Simulation summary

ωB97M-V//r2SCAN+rVV10 predicts that H2 adsorbed on a full inhibitor layer of butylphosphonic acid (bound by BuPO3H2 + H* → PC4H10O3* + H2; 5.1 per nm²) on Si(100)-2×1:H, with a single H on every dimer atom (slab cell with a surface area of 1.18 nm²) (remark: r2SCAN+rVV10 missed its lab check on layers' densities and losses) has an adsorption energy for molecular (undissociated) adsorption, negative if favourable of -0.07 eV.
transition-state theory on r2SCAN+rVV10 predicts that bis(ethylcyclopentadienyl)ruthenium adsorbed on Mo(110), with half a layer of O in threefold hollows (2×1) (1.12 nm² cell) (remark: not checked against measurements) has an Arrhenius activation energy of molecular desorption at 250 °C of 1.05 eV, a log₁₀ of the Arrhenius prefactor for desorption of the intact molecule, in s⁻¹, at 250 °C of 17.4, a base-10 logarithm of the rate constant for desorption of the intact molecule in s⁻¹ at 150 °C of 4.9, a base-10 logarithm of the rate constant for desorption of the intact molecule in s⁻¹ at 250 °C of 7.3, a base-10 logarithm of the rate constant for desorption of the intact molecule in s⁻¹ at 350 °C of 8.9 and a base-10 logarithm of the rate constant for desorption of the intact molecule in s⁻¹ at 450 °C of 10.0.
rev-vdW-DF2//r2SCAN+rVV10 predicts that the reaction Ru(tmm)(CO)3 → Ru(tmm)(CO)2* + CO (Ru(tmm)(CO)3 = tricarbonyl(trimethylenemethane)ruthenium) on amorphous HfO₂ surface with 6.7 F atoms per nm² (slab cell with a surface area of 1.19 nm²) (remark: not checked against measurements; one patch of a glass that a learned potential made; the slab has a lower form) has a reaction energy from the separated reactants to the adsorbed products of 0.87 eV, a reaction energy from the separated reactants to the separated products of 1.03 eV and an energy cost of desorbing the volatile by-product of 0.16 eV.
transition-state theory on rev-vdW-DF2//r2SCAN+rVV10 gives the reaction [C2H4S2]H* + Hf(NMe2)4 → [C2H4S2]Hf(NMe2)3* + HNMe2 (Hf(NMe2)4 = tetrakis(dimethylamido)hafnium) at a full inhibitor layer of 1,2-ethanedithiol (bound by ethanedithiol + NH2* → C2H5S2* + NH3; 3.4 per nm²), less one molecule per cell, on NH₂/NH-terminated amorphous Si₃N₄ (4.3 NH₂/nm², 4.3 NH/nm²) (1.16 nm² periodic slab, gas held at 10 Pa) (remark: not checked against measurements; its edge-sharing tetrahedra may be unusually reactive; one patch of a glass that a learned potential made; the reference layer relaxed to a lower form; the slab has a lower form; with estimated vibrations) a log10 of the site-normalised net rate (s⁻¹) at 150 °C, parallel reactions not considered of 2.8, a log10 of the site-normalised net rate (s⁻¹) at 250 °C, parallel reactions not considered of 1.6 and a log10 of the site-normalised net rate (s⁻¹) at 350 °C, parallel reactions not considered of 0.8.